Computed values

At the r2SCAN level, CaY2Pt3 (P4/mmm) shows an Im ε_inter at ħω = 3 eV of 5.9 and an Im ε_inter at ħω = 5 eV of 8.9.

At the r2SCAN+U level, CaCuSe₂O₆ (C2/c, No. 15) shows a maximum sphere-projected spin moment of 0.68 μ_B and an altermagnetic stabilisation energy, min E_other − min EAM of -3.8 meV per magnetic atom.

At the HSE06 level, Cd₃CuBr₈ (C2/m, No. 12) shows a calculated bandgap energy of 2.1 eV.

At the r2SCAN level, AlAu₆Ba₂Ge (Immm, No. 71) shows a real part of the dielectric constant at a wavelength of 633 nm of -4.6 and a dielectric loss factor ε″ at 633 nm wavelength of 11.

At the r2SCAN level, OsTm₂Ba₃O₉ (P-3m1, No. 164) (remark: 4f levels left out) shows a bandgap calculated with spin–orbit coupling (SOC) of 0.00 eV.

According to HSE06, SrYCuTe2S (Cmcm) has a calculated bandgap energy of 1.2 eV.

At the r2SCAN level, SrMg2Ag3 (P6/mmm) shows a Mg quadrupolar coupling constant CQ (absolute value) of 3.93 MHz, a highest-frequency Mg NQR line of 1.18 MHz, an electric field gradient Vzz at Ag of -4.15 ×10²¹ V/m² and an asymmetry parameter η of the Ag EFG tensor of 0.71.

At the r2SCAN+rVV10 level, ZnTe5 (Cmmm) shows a Bader volume averaged over Zn sites of 15.3 Å³ and a Bader volume averaged over Te sites of 32.7 Å³.